According to transition-state theory on optB88-vdW//r2SCAN+rVV10, bis(ethylcyclopentadienyl)ruthenium adsorbed on a full inhibitor layer of benzaldehyde (bound by benzaldehyde → C7H5O* + ½ H2; 2.5 per nm²) on bare Ru(0001) (1.57 nm² cell) (remark: not checked against measurements; with estimated vibrations) has an Arrhenius E_des for intact molecular desorption at 250 °C of 1.09 eV, a log10 of the rate coefficient for molecular desorption in s⁻¹ at 150 °C of 5.2, a log10 of the rate coefficient for molecular desorption in s⁻¹ at 250 °C of 7.7 and a log10 of the rate coefficient for molecular desorption in s⁻¹ at 350 °C of 9.4.
At the LDA level, wurtzite GaN alloyed with Gd at 33.3% of the cation sites ((0001) monodomain film, in-plane biaxial strain +1%, a single quasi-random Ga32Gd16N48 configuration) (remark: not checked against measurements) shows a piezoelectric coefficient e33 of 1.91 C/m2, a piezoelectric coefficient e31 of -0.65 C/m2, a piezoelectric coefficient e15 of -0.31 C/m2 and an e31,f of -1.67 C/m2.
According to ωB97M-V//ωB97X-D3(BJ), the gas-phase dissociation ZnEt(OH)⁻ → Zn(OH) + C2H5⁻ (remark: not checked against measurements; the ion is at best metastable) has a dissociation energy D_0 of 3.00 eV.
At the ωB97M-V//ωB97X-D3(BJ) level, the gas-phase dissociation SiMe(OEt)⁺ → Si(OEt) + CH3⁺ (remark: not checked against measurements) shows a dissociation energy D_0 of 5.12 eV.
According to ωB97M-V//PBE0-D3(BJ), the gas-phase reaction CH3NCH2 → CH2N + CH3 has a reaction enthalpy at 298 K of 305.1 kJ mol⁻¹.
According to LDA on rescaled PBEsol geometries, the (3 2 -1) free surface of nickel monoaluminide (NiAl) in Pm-3m, no. 221 (vicinal to (110), no surface reconstruction) (remark: not checked against measurements) has a surface energy σ of 2.18 J/m².
At the ωB97X-D3(BJ) level, gaseous ReCl5⁺ (doublet, cation of: rhenium pentachloride) shows a net atomic charge of rhenium in the Hirshfeld scheme of 0.57 e, an algebraically smallest Hirshfeld charge of an individual chlorine atom of 0.06 e, a maximum Hirshfeld partial charge among the Cl atoms of 0.20 e, a Re Hirshfeld spin population of 0.74, a minimum Hirshfeld atomic spin population ρs(Cl) of -0.01 and a highest Hirshfeld atomic spin density on any Cl atom of 0.07.
At the rev-vdW-DF2 level, gaseous C12H32N4Si (SMILES CC(C)N[Si](NC(C)C)(NC(C)C)NC(C)C) (from the crystal with space group C2, 1 formula unit per primitive cell) shows a permanent dipole moment of 0.01 D, a lowest harmonic vibrational frequency of 28 cm-1 and a d_avg(Si–N) of 1.727 Å.
At the r2SCAN level, tantalum mononitride (TaN) in P-6m2, no. 187 (WC-type, (0001)[1-100] shear under a constant hydrostatic pressure of 8 GPa, other stress components relaxed, stress and strain relative to the hydrostatic state) shows a minimum phonon frequency over q-points commensurate with a small supercell at a shear strain of 14% (excluding acoustic modes at Γ, imaginary given as negative) of 3.37 THz.
According to CCSD(T)//ωB97X-D3(BJ), the gas-phase ion-pair formation e⁻ + BMeBr2 → BMeBr⁺ + Br⁻ + e⁻ (remark: not checked against measurements) has a minimum energy thermochemically required for the reaction at 0 K of 7.73 eV.
At the a collision-limit estimate on ωB97M(2)//PBE0-D3(BJ) level, the gas-phase reaction TaF5(PMe3) → TaF5 + PMe3 (remark: not checked against measurements) shows a log10 of the upper-bound first-order rate constant (s⁻¹) in the high-pressure limit at 200 °C of 3.5, a log10 of the upper-bound first-order rate constant (s⁻¹) in the high-pressure limit at 300 °C of 5.9 and a log10 of the upper-bound first-order rate constant (s⁻¹) in the high-pressure limit at 400 °C of 7.6.
At the PBEsol ΔSCF on r2SCAN geometries level, a Mg_Sc center in cubic scandia (charge -1, on the Sc site with 6 O at 2.12 Å, atom: Sc with 6 O at 2.08 to 2.17 Å, 3.2 Å from the defect) (remark: such values missed their lab check, which had only other elements) shows a Sc 2p XPS chemical shift vs. the equivalent site in the defect-free crystal of -0.31 eV and a Sc 2p binding energy minus its site-averaged value in the defect-free lattice of -0.33 eV.
According to PBE0-D3(BJ)/SMD//B3LYP-D4 with no outer waters, the aqueous conversion of [Al(C6H4O2)(H2O)4]⁺ (octahedral, singlet, ligand bound by 2 phenolic O) to [Al(C6H5O2)(OH)(H2O)4]⁺ (octahedral, singlet, ligand bound by 1 phenolic O, protonated at phenolic O) (balanced by liquid water; ligand, in any protonation state: catecholate) (remark: not checked against measurements) has a standard ΔG at 25 °C of 33.9 kJ mol⁻¹.
At the B2GP-PLYP-D3(BJ)//ωB97X-D3(BJ) level, the gas-phase dissociative ionization e⁻ + AuMe2 → AuMe + CH3⁺ + 2 e⁻ (remark: not checked against measurements) shows a minimum energy thermochemically required for the reaction at 0 K of 10.81 eV.
At the RPBE on r2SCAN+rVV10 geometries level, an isolated Al atom on unsupported graphene with a tetravacancy centred on one C site, its three neighbours also missing (remark: not checked against measurements; leaving the opening costs more) shows a penetration barrier through the sheet from the landing site of 1.00 eV.
According to RPBE ΔSCF on r2SCAN+rVV10 geometries, a surface Rh atom (bonded to 9 Rh, and to Br of the adsorbate; level with the adsorbate-free surface's top heavy atom; one of 8 alike) beside reacted SiBr4 (split into BrSi (on Rh) and 3 × Br (on Rh)) on bare Rh(111) (coverage 1.01 per nm²) (remark: its lab check passed, but had no case like this; other products may be lower) has a Rh 3d5/2 BE (vs. EF, one-point calibration to experiment) of 306.89 eV and a Rh 3d5/2 core-level shift with respect to the substrate line of -0.33 eV.
At the LDA level, (Mg, Zr)-codoped w-AlN with Mg on 12.5% and Zr on 12.5% of cation sites (unstressed, one Al36Mg6Zr6N48 SQS, uniform polarity inversion across the flat-layer hexagonal state) (remark: the same calculation in r2SCAN+rVV10 missed its lab check; real films switch at far lower fields) shows an Ec,int from the path's maximum slope, forward direction of 13.9 MV/cm and a homogeneous-switching coercive field from the path's steepest slope, backward of 14.0 MV/cm.
At the HSE06 level, Tc on Si's site in β-Si3N4 in P63/m (in its lowest form at each charge) (remark: the supercell may bias an open shell's anisotropy; not checked against measurements) shows a rate of change of formation energy with (001) in-plane biaxial tensile strain at charge 0 of -126 meV/%, a strain derivative of the defect formation energy for uniaxial stress along [100] (tensile strain positive), charge state 0, minimum over defect orientations of -88 meV/% and a strain derivative of the defect formation energy for uniaxial stress along [100] (tensile strain positive), charge state 0, maximum over defect orientations of 8 meV/%.
According to HSE06 on r2SCAN+rVV10 geometries, Al in place of Hf paired with a vacancy of O at the 180° domain wall on (010) in polar orthorhombic (Pca21) Hf0.5Zr0.5O2 (with the tetragonal pattern kept and the polar layers in register, cations ordered in planes that alternate along c, charge +1, defect at (0, 0, 0) and (-0.25, -0.25, -0.25) of the non-polar parent's cell, 3-fold O site, one defect per 53 Å² of wall, wall moving with oxygen staying in its cation tetrahedron) (remark: not checked against measurements) has a domain-wall motion barrier without the defect, for the same wall area of 0.145 eV.
At the ωB97X-D3(BJ) level, gaseous GaI2⁻ (singlet, anion of: gallium diiodide) shows a zero-point energy of 0.025 eV.
At the transition-state theory on rev-vdW-DF2//r2SCAN+rVV10 level, tetrakis(dimethylamido)hafnium adsorbed on a full inhibitor layer of 1,2,4-triazole (bound by triazole + OH* → C2H2N3* + H2O; 3.4 per nm²) on amorphous SiO2 with 4.1 OH/nm² (A = 1.45 nm² per cell) (remark: not checked against measurements; one patch of a glass that a learned potential made; the slab has a lower form; with estimated vibrations) shows a log10 of the rate coefficient for molecular desorption in s⁻¹ at 150 °C of 12.3.
According to r2SCAN, a free-standing 0.77 nm thick (100) film of NiSi in Pnma (12 atomic layers, both faces Si-terminated and cut 0.87 Å above the next Ni layer, with 5.4 F atoms/nm² adsorbed in an ordered layer on the top face, 300 K, current along [010]) (remark: not checked against measurements) has a ballistic electrical conductance per unit transverse length of 5.89 G₀/nm, a G_ballistic/A of 0.595 ×10¹⁵ S/m², a ratio of ballistic conductance per cross-sectional area to that of the bulk of 1.05, a conductivity normalised by its bulk value at the same constant τ of 0.641 and a ballistic conductance relative to the clean film along the same crystal direction of 0.910.
At the PBEsol level, Co at the coincidence interface of Rh(111) with Si-terminated 3C-SiC(111) (one solute atom per 0.75 nm², matched at 4:3 surface cells, rotated by 30°, SiC strained by 0.7% and 0.7%) (remark: the same calculation in r2SCAN missed its lab check; an idealized interface, with no sites tried inside the SiC; the conductor would break within itself first) shows a Rice-Wang change in work of separation per solute atom, solute on the Rh fracture surface (negative if embrittling) of -0.19 eV.
According to r2SCAN, an O atom (bonded to 2 In, 1 Ga and 1 Zn at 1.86 to 2.35 Å) in a-InGaZnO4 cooled at a rate of 270 × 10¹² K/s (defect-free quenched configuration #3) (remark: such values missed their lab check; a learned potential made the glass) has a ¹⁷O quadrupole coupling constant (C_Q) of -1.89 MHz and a ηQ of 0.47.
At the HSE06 on r2SCAN+rVV10 geometries level, 2H-MoS2 (P63/mmc) with P on 2.08% of the S sites (7.7×10²⁰ cm⁻³) (bulk layered crystal, periodic array of neutral dopants, at the undoped r2SCAN+rVV10 lattice, no spin-orbit coupling) (remark: this method missed its lab check) shows a conductivity effective mass of the undoped host with the same number of holes in the rigid-band model of 0.802 mₑ and a rigid-band unscreened plasma energy of the pristine host at equal hole density of 1.15 eV.
According to HSE06 on r2SCAN geometries, an O atom (bonded to 1 Ga and 3 Zn; to 2 Ga and 2 Zn without the defect; 1.98 Å from the defect) at interstitial H (charge +1; as a hydroxyl; nearest metals Zn at 2.3 Å, Zn at 2.4 Å, Ga at 2.5 Å, In at 2.9 Å and In at 2.9 Å) in amorphous In-Ga-Zn-O (In:Ga:Zn = 2:1:3) (remark: such values missed their lab check; a learned potential made the glass) has a ¹⁷O quadrupole coupling constant (C_Q) of -4.48 MHz.
At the r2SCAN-D4//PBE0-D3(BJ) level, the gas-phase reaction PbH2 → Pb + H2 (remark: not checked against measurements; the products need a change of spin) shows a ΔH‡_298K for a single step of 79.2 kJ mol⁻¹.
According to HSE06 ΔSCF on r2SCAN+rVV10 geometries, an O atom (in Cl2MoO2; bonded to Mo, and to Ga of the surface) of reacted MoO2Cl2 (split into ClMoO2 (on Ga and N) and Cl (on Ga)) on pristine GaN (10-10) facet (surface coverage 1.01 nm⁻²) (remark: its lab check passed, but had no case like this; other products may be lower; less sure, as electrons probably drifted into a level that the hole pulls down) has an O 1s core ionization energy (relative to the vacuum level of the surface with no adsorbate, calibrated using one experimental peak) of 536.20 eV.
At the DD-PBE0 on HSE06 geometries level, a C_i center in zinc blende SiGe (an ordered alloy, charge +1, spin 1/2, about C2v symmetry, nucleus: Ge with 4 Si at 2.38 to 2.40 Å, 3.33 Å from the atom with the most spin, mean of 4 alike) (remark: sensitive to the k-mesh; rough, as it's sensitive to the k-mesh; the isotropic part lacks core polarization) shows a ⁷³Ge isotropic HF parameter a of -8.87 MHz and a b(⁷³Ge) (hyperfine tensor with A∥ = a + 2b) of -2.29 MHz.
At the r2SCAN level, an O atom (bonded to 3 In; 2.93 Å from the defect) at an O vacancy holding one H (charge -1; as H on metal; the missing O was bonded to 3 In and 1 Zn; nearest metals In at 2.0 Å, In at 2.1 Å, Zn at 2.3 Å, In at 2.5 Å and Zn at 3.3 Å) in amorphous In-Ga-Zn oxide (In:Ga:Zn = 2:1:1) (remark: not checked against measurements; a learned potential made the glass; it may ionize in a larger cell; metals trap two of the electrons, and in HSE06 such forms are almost never as stable as charge +1; includes a lasting rearrangement of the glass; without the cell's charged background, about 0.2 eV higher per unit of positive charge; with the core hole its sign may differ) shows an O 1s binding energy shift in the initial-state approximation, relative to the O mean in the pristine film of -0.47 eV and an initial-state contribution to the O 1s binding energy shift, referenced to the same atom with no defect present of 0.08 eV.
At the PBE0-D3(BJ) level, the gas-phase reaction Ru(allyl)2(cod) + NH3 → Ru(allyl)(NH2)(cod) + propene (cod: 1,5-cyclooctadiene) (remark: not checked against measurements) shows a reaction enthalpy at 298 K of 88.5 kJ mol⁻¹ and a molar reaction entropy Δ_rS_m at 298 K and 1 bar of 58 J/(mol K).
According to PBE0-D3(BJ)//ωB97X-D3(BJ), the gas-phase dissociative electron attachment e⁻ + SiH3(dmp) → SiH2(dmp)⁻ + H (dmp: 3-dimethylaminopropyl) (remark: not checked against measurements) has a minimum energy thermochemically required for the reaction at 0 K of 2.60 eV.